DFT results

CoAgCu2 in Pmm2 by r²SCAN -> formation energy per atom 0.21 eV per atom
ZnSnSeTe in P2_1/m by HSE06 -> calculated band gap 0.89 eV
Co2RuMo in I4/mmm, on the lattice of TaRuCo2 by WC -> magnetic moment 0.00 μB/atom
CoRh3Sb4S4 in R3 by PET-OMat-S (machine-learned potential) -> Voigt–Reuss–Hill shear modulus 71.33 GPa, E_Hill 178.7 GPa, stiffness matrix element C11 211.5 GPa, stiffness matrix element C12 72.17 GPa, stiffness matrix element C13 79.10 GPa, stiffness matrix element C33 199.4 GPa
PtAuAg2 in R-3m, +1.2% uniaxial strain along [0001] by r²SCAN -> electronic DOS in a window of about ±0.2 eV centered on the Fermi energy 0.330 states/eV per atom, ⟨vF⟩ 10.07 10⁵ m/s, uniaxial stress σ (positive in tension) 1.692 GPa
RhTa5 in Cmmm, +2% uniaxial strain along [100] by PBEsol -> strain energy 3.095 meV/atom, uniaxial stress σ (positive in tension) 3.272 GPa
SnHgAg2Se3Te in Cm by MACE-MPA-0+D3(BJ) (machine-learned potential) -> Voigt–Reuss–Hill shear modulus 8.49 GPa, E_Hill 23.66 GPa, Voigt-Reuss-Hill Poisson ratio ν_VRH 0.393, speed of sound (longitudinal, polycrystalline) 2.743 km s⁻¹, transverse elastic wave velocity in the polycrystal 1.151 km s⁻¹, Debye temperature from elastic constants 125.9 K
Al2InVSr2S8 in P-42m by HSE06 -> magnetic moment 0.14 μB/atom
Mo4V3 in I4/mmm, +0.75% biaxial strain in the (110) plane by r²SCAN -> strain component in the direction normal to (110) -0.797 %
C17H13F3O5S in P-1, at 1 GPa by HSE06+D3(BJ) -> lowest zone-center optical phonon frequency (negative if imaginary) 31.93 cm-1
Ni2RhCr in F222, -2.4% biaxial strain in the (001) plane by r²SCAN -> longest Cr–X distance (X = first-shell neighbor) 2.573 angstrom, strain component in the direction normal to (001) 2.436 %
PbSnBeMgP4 in I-4 by PBEsol -> V/N 22.6 Å3/atom
Sn2Rh in I4/mcm, +2% biaxial strain in the (110) plane, other dimensions held by MGGAC -> calculated band gap 0.00 eV [measured: unstrained Sn2Rh (C16, I4/mcm): band gap = 0 eV (a metal, no gap)]
InCuTe2 in Pmn2_1 by LDA (remark: doubtful: it includes the strain energy of another functional's geometry) -> E − E(I-42d) 48.62 meV/atom
ZnPd3Sc2Si4 in P-4m2 by PBEsol (remark: without LO-TO splitting) -> maximum zone-center phonon frequency (no LO-TO splitting) 405 cm-1
C16H28CuN2O2 in C2/c by rVV10 -> formation energy per atom -0.23 eV per atom
MgHg3S2Se2 in Cmm2 by r²SCAN -> calculated band gap 0.48 eV
WRb2ClI2Br3 in Fmm2, +1% uniaxial strain along [100] by vdW-DF3-opt1 -> calculated band gap 0.00 eV
Pt2VMoSe8 in P2 by rev-vdW-DF2 -> V/N 21.0 Å3/atom
Al5N2P2Sb in R3m by HSE06 -> calculated band gap 0.00 eV
Pb4Si7C in Pm, on the lattice of Sn4Si7C by r²SCAN -> electronic DOS in a window of about ±0.4 eV centered on the Fermi energy 0.191 states/eV per atom
CoAl2Nb in I4/mmm, no spin by rMS-RPBEl (remark: doubtful: it includes the strain energy of another functional's geometry) -> energy relative to the ferromagnetically initialized state 96.65 meV per Co atom
Au2Sb3 in P6_3/mmc by PET-OMat-S (machine-learned potential) -> lowest zone-center optical phonon frequency (negative if imaginary) 14.56 cm-1
KCsGe2Sb2 in P3m1 by LAK -> absorption edge at α = 10 μm⁻¹ 1.589 eV, R at 589 nm 35.19 %, optical constant n at 589 nm 3.600, optical extinction coefficient at a wavelength of 589 nm 1.030, optical constant n at 193 nm 0.867, optical extinction coefficient at a wavelength of 193 nm 1.731